First-principles data

| Crystal | Symmetry | System | Functional | Result |
|---|---|---|---|---|
| baddeleyite-type HfO2 | - | calcium–nitrogen complex (Ca_Hf–N_O), net charge 0, electron spin 1/2, host O site with 3 bonds to Hf averaging 2.08 Å, symmetry close to C1 | hybrid DFT (HSE06) | net spin on all the Ca atoms 0.03 electrons; net spin on all the Hf atoms 0.00 electrons; net spin on all the N atoms 0.72 electrons; net spin on all the O atoms 0.26 electrons |
| beta-Ga2O3 | C2/m | calcium–lithium complex (Ca_Ga–Li_Ga), -2 charge state, spin-1/2, at Ga sites with 4 and 6 O neighbors at average distances of 1.84 and 2.00 Å respectively, near-C1 symmetry | hybrid DFT (HSE06) | net spin on all the Ca atoms 0.00 electrons; net spin on all the Ga atoms -0.01 electrons; net spin on all the Li atoms 0.00 electrons; net spin on all the O atoms 1.01 electrons |